Simulation summary

- HfPdAgAl in #216, Ge_Al, 1 of 8 replaced: PET-MAD-S 1.6 (machine-learned potential) ΔE_sub 0.79 eV
- strontium thioaluminate in #66, V_Sr (q = 0), 28-atom supercell, elemental reference states: SevenNet-0 (machine-learned potential) defect formation enthalpy ΔH_f 6.63 eV
- (010)-oriented MgPb₃S₃Se surface in #8, 8.2 Å slab: HISS electron affinity 3.04 eV
- GaSF in Pnnm, sheet, 4 layers: r2SCAN+D3(BJ) calculated E_g (direct) 3.903 eV